formula  space group  method  result
VFe4Pd  F-43m  r²SCAN  closest Fe–Fe contact distance 2.38 Å; d_NN(V–Fe) 2.80 Å; d_NN(Fe–Pd) 2.81 Å
Ta2PtS6  C2/m  r2SCAN+rVV10  d_NN(Pt–S) 2.33 Å; d_NN(Ta–S) 2.48 Å
MgRu6Si5  Immm  r²SCAN  d_NN(Ru–Si) 2.49 Å; d_NN(Mg–Ru) 2.59 Å
AgAu6Zn2  C2/m  r²SCAN  d_NN(Au–Zn) 2.70 Å; d_NN(Ag–Au) 2.80 Å